Crystal  Symmetry  System  Functional  Remark  Result
amorphous Ga-Zn oxide (Ga:Zn = 1:5)  -  O atom (neighbours Ga at 1.92 Å (which has 4 O), Zn at 1.93 Å (4 O), Zn at 2.10 Å (4 O), Zn at 2.13 Å (4 O)), defect-free, quenched sample 5, 1 eV broadening, energy scale calibrated to ZnO's measured peak  r2SCAN with half a core hole  such values missed their lab check; a learned potential made the glass  onset energy of the oxygen K-edge NEXAFS spectrum at the 0.25 Mb level 532.18 eV; centroid energy of the O K-edge absorption spectrum between 528 and 548 eV 538.83 eV; location of the 1st of 2 maxima in the O K-edge absorption cross-section 535.4 eV; O K-edge NEXAFS peak energy (2nd peak out of 2) 541.6 eV
rock salt AlN with In on 4.17% of the cation sites and Gd on 4.17% of the cation sites  -  stress-free, one quasi-random Al44In2Gd2N48 cell  LDA  not checked against measurements  unit-cell edge length a 4.098 Å
isolated Ru adatom on Au(111) under 1.5% biaxial tensile strain  -  -  r2SCAN+rVV10  -  shortest distance to an Au atom at the most stable adsorption site 2.59 Å; adatom z coordinate at its ground-state site, with the clean surface's topmost atom at z = 0 1.76 Å; Bader charge at the preferred adsorption site 0.45 e; adatom local spin magnetic moment, magnitude, by Hirshfeld analysis at the energetically most favourable site 2.82 μB; hcp versus fcc hollow energy difference, hcp minus fcc 0.071 eV
amorphous In-Ga-Zn-O (In:Ga:Zn = 2:1:2)  -  Zn atom (neighbours O at 1.92, 2.00 and 2.02 Å; H at 1.63 Å; nearest metal In at 3.05 Å; 1.63 Å from the defect) at an O vacancy holding one H (charge +1; as H on metal; the missing O was bonded to 3 In and 1 Zn; nearest metals In at 1.8 Å, Zn at 2.0 Å, In at 2.2 Å, Ga at 3.5 Å and Zn at 3.7 Å)  LAK ΔSCF on r2SCAN geometries  not checked against measurements; a learned potential made the glass; includes a lasting rearrangement of the glass; without the cell's charged background, about 0.2 eV higher per unit of positive charge  zinc 2p core-level binding energy minus its mean value in the film without defects 0.21 eV
one-layer CuBiP₂S₆ sheet adopting the CuInP₂S₆ structure  -  in a form with the mobile ion in the middle plane, moved towards the phosphorus, on the polar form's lattice  PBEsol  not checked against measurements  E_rel (reference: polar phase) 193.36 meV per 10-atom cell
the product complex of the gas-phase ligand exchange RhF6 + BCl3 → RhClF5 + BCl2F  -  quartet  ωB97X-D3(BJ)  -  r_Rh–F (bond cleaved in the reaction) 3.51 Å; Mayer bond order of the Rh–F bond broken in the reaction 0.00; r_B–Cl (bond cleaved in the reaction) 3.30 Å; Mayer bond order of the B–Cl bond broken in the reaction 0.00; Rh-Cl internuclear distance for the bond formed in going from reactants to products 2.31 Å; rhodium-chlorine bond order from Mayer analysis for the bond that the reaction forms 0.80
amorphous indium gallium oxide with an atomic In:Ga ratio of 1:2  -  O atom (bonded to 1 In and 2 Ga; 1.80 Å from the defect) at interstitial H (charge +1; as a hydroxyl; nearest metals Ga at 2.4 Å, Ga at 2.5 Å, In at 2.5 Å, Ga at 2.6 Å and In at 2.8 Å)  HSE06 on r2SCAN geometries  such values missed their lab check; a learned potential made the glass; the sign means little, as η is near 1  ¹⁷O NMR quadrupolar coupling parameter C_Q 3.97 MHz
(1̄11) crystal plane of beta-phase ZrF₄, as a surface  -  reaction Zr* + 4 F* + 4 CH3OH(g) → Zr vacancy + Zr(OCH3)4(g) + 4 HF(g) at a top Zr atom (originally bonded to 6 F), 1.80 nm² cell  rev-vdW-DF2//r2SCAN+rVV10  r2SCAN+rVV10 missed its lab check on which materials etch  overall reaction energy, normalized per atom removed 3.84 eV
amorphous In-Zn oxide (In:Zn = 1:2)  -  Zn atom (bonded to 3 O; to 4 O without the defect; 2.41 Å from the defect) at an O vacancy holding one H (charge +1; as H on metal; the missing O was bonded to 4 Zn; nearest metals Zn at 1.9 Å, Zn at 1.9 Å, Zn at 2.4 Å, Zn at 3.1 Å and Zn at 3.2 Å)  r²SCAN  such values missed their lab check; a learned potential made the glass  ⁶⁷Zn quadrupole coupling constant (C_Q) 51.7 MHz; η_Q 0.20
CNb  Fm3̄m  one F atom captured by the Nb monovacancy, F next to 5 Nb and 7 C, host C displaced off the lattice sites  PBEsol on rescaled r2SCAN geometries  not checked against measurements  binding energy of interstitial fluorine to the vacancy excluding ZPE (positive for attraction) 3.89 eV; E_b(F–vacancy) for interstitial F (positive = bound, incl. r²SCAN ZPE) 3.89 eV
reaction MoH2(EtCp)2* → MoH(EtCp)2* + H* on Mo(110) precovered with 9.1 H per nm²  -  1.75 nm² cell  harmonic transition-state theory on r2SCAN+rVV10//rev-vdW-DF2  the same calculation in rev-vdW-DF2 missed its lab check on clean surfaces' barriers; an adsorbate's ring lies on the surface, and has nearly left its metal; may be too fast, as any rise to the separated fragments isn't counted  log10 of the forward rate constant in s⁻¹ at 200 °C 10.5; log10 of the forward rate constant in s⁻¹ at 300 °C 10.9; log10 of the forward rate constant in s⁻¹ at 400 °C 11.2
MeSH adsorbed on Si(111), with one H on each top Si atom  -  coverage 0.87 per nm², intact  rev-vdW-DF2//r2SCAN+rVV10  not checked against measurements  electronic adsorption energy ΔE_ads, exothermic negative -0.21 eV
reaction Ni(iPr-dad)2(g) + 9 HCHO(g) → Ni(s) + 7 CH3CCH(g) + 4 HCN(g) + 9 H2O(g)  -  iPr-dad: 1,4-diisopropyl-1,4-diazabutadiene  RPBE//rev-vdW-DF2  this method missed its lab check, putting depositions too far uphill  E_elec(products) − E_elec(reactants) 6.76 eV; Δ_rG at 200 °C, p_i = 1 bar for every gas -1.96 eV; Δ_rG at 300 °C, p_i = 1 bar for every gas -3.66 eV; Δ_rG at 400 °C, p_i = 1 bar for every gas -5.35 eV
Cl-terminated Si₀.₅Ge₀.₅(100)-(2×1) surface with one Cl per dimer atom  -  etch step (*Ge)(*Si)GeCl2 + Cl(g) → (*Ge)GeCl3 + *Si• (Cl• breaking the Ge-Si back bond, from the Ge side; once the site has reacted with 1 Cl2), at a site where one Ge atom starts bonded to Cl at 2.18, Cl at 2.27, Si at 2.44, Ge at 2.53 Å, 1.22 nm² cell  rev-vdW-DF2//r2SCAN+rVV10  r2SCAN+rVV10 missed its lab check on barriers; includes the strain of a crowded layer; one random arrangement of the alloy; semilocal DFT tends to lower or remove radicals' barriers; the path was followed in a higher electronic state; the saddle may be that of another motion  activation energy E_a, referenced to the adsorbed state 0.35 eV; reverse barrier 1.90 eV
beta-Ga₂O₃  -  Sn_Ga-v_Ga, charge -1, spin 1/2, on the Ga site with 4 O at a mean 1.84 Å and the Ga site with 4 O at a mean 1.84 Å, about Cs symmetry, nucleus: Ga with 4 O at 1.83 to 1.86 Å, 4.28 Å from the atom with the most spin  DD-PBE0 on HSE06 geometries  this charge is never the stable one; the isotropic part lacks core polarization  isotropic hf interaction constant a of ⁶⁹Ga -4.26 MHz; anisotropic part (A∥ − a_iso)/2 of the ⁶⁹Ga hyperfine interaction 0.29 MHz
Cu  Fm3̄m  I randomly substituted for Cu, 2.9 per 100 lattice sites  r2SCAN on PBEsol geometries  -  DOS at E_F 0.28 states/(eV atom)
Si/Ti-terminated TiSi(210) with B in a subsurface interstitial position  -  axes b < c < a, 1.0 B atoms/nm², most stable site 2.15 to 4.3 Å deep  r2SCAN+rVV10 on rescaled rev-vdW-DF2 geometries  the same calculation in rev-vdW-DF2 missed its lab check on pure metals  ΔE_abs for BH₃(g) → B(abs) + 3/2 H₂(g) (negative if exothermic) 0.06 eV; ΔE relative to on-surface B -0.55 eV
gas-phase proton-transfer reaction SiHCl(OCH₃)₂ + CH₃OH → SiH(OCH₃)₃ + HCl  -  -  CCSD(T)//ωB97X-D3(BJ)  the same calculation in ωB97M-V missed its lab check on activation energies  enthalpy of activation at 298 K (singlet pathway, from separated reactants) 49.2 kJ mol⁻¹
wurtzite GaN with Cr on 4.17% of the cation sites  -  stress-free, one quasi-random Ga46Cr2N48 cell  r2SCAN+rVV10  not checked against measurements; the gap is narrow, which makes responses unsure  piezoelectric coupling coefficient k_t^2 2.0 %
one Fe adatom at the triangular-microfaceted B step of the Ag(111) surface  -  -  transition-state theory on PBEsol with r2SCAN+rVV10's prefactor  the same calculation in r2SCAN+rVV10 missed its lab check on barriers  single-path rate of adatom descent at the step via the hopping mechanism at 25 °C 610 s⁻¹; single-path rate of adatom descent at the step via the hopping mechanism at 100 °C 52000 s⁻¹; single-path rate of adatom descent at the step via the hopping mechanism at 250 °C 8.4e+06 s⁻¹; single-path rate of adatom descent at the step via the hopping mechanism at 400 °C 1.4e+08 s⁻¹
wet-etch reaction in which aqueous HF₂⁻ breaks the Si-Si bond of silicon modeled as a SiF₃-SiH₂SiH₃ cluster  -  3 further explicit waters, etchant at 1 mol/L, associative path  ωB97M-V/SMD//B3LYP-D4  this method missed its lab check  ΔG‡ component at 25 °C from the electronic energy in vacuum 94.8 kJ mol⁻¹; solvation contribution to the Gibbs free energy of activation (implicit solvent, 25 °C) -48.3 kJ mol⁻¹; contribution of the zero-point energy change to the free energy of activation at 25 °C 0.4 kJ mol⁻¹; finite-temperature enthalpy correction to the Gibbs free energy barrier (without ZPVE) at 25 °C -3.7 kJ mol⁻¹; -TΔS term in the Gibbs free energy barrier at 25 °C 8.9 kJ mol⁻¹
tetragonal (P42/nmc) ZrO2 with Nd on 6.25% of the cation sites and compensating vacancies on 1.56% of the O sites  -  clamped to the polar phase's (001) plane at -2% biaxial strain, in its own lowest orientation, one quasi-random Zr30Nd2O63 cell  PBEsol  not checked against measurements  orientationally averaged ε_∞ 5.53
(111) surface of TiN with a full NH overlayer where the next nitrogen layer would lie  -  Al atom (in C2H6Al; bonded to 2 C, and to 2 N of the surface) of the adsorbed product of the step N-H* + AlMe3 → N-AlMe2* + CH4, coverage 1.08 per nm²  r2SCAN on r2SCAN+rVV10 geometries  an idealized termination; the product may have lower forms  ground-state QTAIM charge of Al 2.33 e; Al Bader charge (core-hole state, incl. hole charge) 2.44 e; adsorbate's uptake of Bader electrons in response to core ionisation (overstates the charge transfer) 0.53
amorphous SiO2 with 4.1 OH per nm²  -  band of the bend of OH bonded to Si (mixed with the Si-O stretch of OH bonded to Si; motion of the slab's own bonds; the 3rd highest in wavenumber of 3 such; 2 modes per cell) at the reacting site before the step O-H* + SiMe3(OMe) → O-SiMe2(OMe)* + CH4, 1.5 nm² cell  r2SCAN+rVV10  such values missed their lab check in r2SCAN+rVV10; one small patch, and a learned potential made the glass  intensity-weighted ⟨ν̃_harm⟩ 863 cm⁻¹
shorted metal-insulator-metal capacitor with TiC(110) electrodes and a wurtzite AlN(0001) dielectric  -  8 cation planes thick, rock-salt TiC strained to fit the film, single domain, at the interface that the polarization points away from  r2SCAN+rVV10  not checked against measurements; an electrode reconstructed; an interface reacted  areal density of N(film)–C(electrode) contacts 2.4 per nm²; shortest contact distance between film N and electrode C atoms 1.44 Å; average N(film)–C(electrode) contact distance 1.48 Å; areal density of N(film)–Ti(electrode) contacts 14.4 per nm²; shortest contact distance between film N and electrode Ti atoms 1.98 Å; average N(film)–Ti(electrode) contact distance 2.18 Å
the reaction CH3CH2OH* → CH3CH2O* + H* on Ru(0001) precovered with 2.9 PF3 per nm²  -  1.02 nm² cell  RPBE//rev-vdW-DF2  -  activation energy from the adsorbed reactant 0.91 eV; reverse barrier referenced to the products adsorbed separately 1.31 eV; change in apparent activation energy relative to the clean surface, both measured from the gas phase 0.05 eV
SiH₃CH₃* → SiH₂CH₃* + H* on I-precovered, Si-terminated Mo₃Si(110) (5.9 I/nm²)  -  1.35 nm² cell  harmonic transition-state theory on RPBE//rev-vdW-DF2  the layer rearranges into a higher form than its reference, and a lower one may exist; getting through the layer probably has a higher barrier; the reactant is unbound in this method, so this means little  log10 of the forward rate constant in s⁻¹ at 200 °C -1.1; log10 of the forward rate constant in s⁻¹ at 300 °C 0.9; log10 of the forward rate constant in s⁻¹ at 400 °C 2.3
a-InGaZnO₄ at a low density of 5.24 g/cm³  -  Zn atom (bonded to 5 O; 3.69 Å from the defect) at an O vacancy holding one H (charge -1; as H on metal; the missing O was bonded to 2 In and 1 Zn; nearest metals In at 1.5 Å, In at 1.8 Å, Zn at 2.1 Å, Ga at 3.3 Å and Zn at 3.5 Å)  r²SCAN  not checked against measurements; a learned potential made the glass; it may ionize in a larger cell; metals trap two of the electrons, and in HSE06 such forms are almost never as stable as charge +1; without the cell's charged background, about 0.2 eV higher per unit of positive charge; with the core hole its sign may differ  initial-state Zn 1s core-level binding energy shift relative to the Zn average in the defect-free film 0.14 eV; Zn 1s binding energy shift without final-state effects, relative to the same atom in the absence of the defect 0.01 eV
adsorbate-free W(110)  -  band of the bend of CH bonded to two C and Ru (mixed with the C-C stretch of CH bonded to two C and Ru; the 4th highest in wavenumber of 6 such; 2 modes per cell) at the reacting site after the step RuCp2 → Ru(C5H5)* + C5H5*, 1.1 nm² cell  r2SCAN+rVV10  such values missed their lab check in r2SCAN+rVV10; the product may have lower forms  intensity-weighted ⟨ν̃_harm⟩ 1020 cm⁻¹; vibrational wavenumber in the harmonic approximation with hydrogen exchanged for deuterium 779 cm⁻¹
chlorine-on-oxygen substitutional defect in amorphous indium-gallium-zinc oxide (In:Ga:Zn molar ratio of 5:1:6)  -  at an O site originally bonded to Zn at 1.94 Å, Zn at 1.97 Å, Zn at 2.03 Å, In at 2.10 Å, Fermi level at the conduction band minimum, against ½Cl2 and ½O2  r²SCAN  a learned potential made the glass; not checked against measurements; one site in one model; includes a lasting rearrangement of the glass  E_form, charge state +1 0.86 eV
heavily Zn-doped Si₃Ge (P-4m2) with 6.25% substitution on the Ge sublattice (7.5×10²⁰ cm⁻³)  -  ordered alloy, periodic array of neutral dopants, at the undoped r2SCAN lattice, no spin-orbit coupling  LAK on r2SCAN geometries  the same calculation in HSE06 missed its lab check  calculated change in E_g with doping (host-like valence edge to host-like conduction edge) -0.175 eV
monoclinic HfO₂  P2₁/c  Ca_Hf-Nb_Hf, charge 0, spin 1/2, about C1 symmetry, nucleus: Ca with 7 O at 2.21 to 2.40 Å, part of the defect, 2.27 Å from the atom with the most spin  r2SCAN on HSE06 geometries  this charge is never the stable one  quadrupole coupling constant e²qQ/h of ⁴³Ca -1.70 MHz; net spin within the atom's Voronoi cell -0.001 electrons